* nickel monosilicide in Pnma, no. 62, vacancy-assisted K migration, Si sublattice, paired with V_Si, lattice parameters b < a < c: PBEsol on r2SCAN geometries (remark: not checked against measurements; an upper bound; activation energies built on it missed their lab check) energy barrier for migration parallel to [010] 1.19 eV, Em (3D), upper bound 2.30 eV, highest saddle-point energy for solute jumps, relative to the most stable solute–vacancy pair 0.34 eV
* clean (100) surface of silicon with p(2×2) ordering of buckled dimers, N atom (bonded to 2 C and Ta) of intact adsorbed Ta(NtBu)(NEt2)3, areal coverage of 0.42 per square nanometer: r2SCAN on r2SCAN+rVV10 geometries (remark: at best metastable, as a reacted form is lower) Q_Bader of N (ground state) -1.20 e, Bader atomic charge q(N) in the core-hole final state, hole charge counted -1.16 e, ΔN_Bader of the adsorbate (core-hole state minus ground state, overestimates charge transfer) 0.35
* tungsten in Im-3m, no. 229, Cl randomly substituted for W, 3.0 defects per 100 lattice sites: LDA on PBEsol geometries g(EF), electronic density of states per atom at the Fermi level 0.44 states/(eV atom)
* the first intermediate in the aqueous cleavage of the Si-Si bond of SiH2(NH2)-SiH3 (a cluster model of silicon-rich nitride) by water, 3 further explicit waters, in pure water, associative path; at this point: adduct: B3LYP-D4/C-PCM distance between the central Si and the leaving Si 2.348 angstrom, length of the new Si-O bond 1.768 angstrom, ∠(new ligand–central atom–leaving group) 97 deg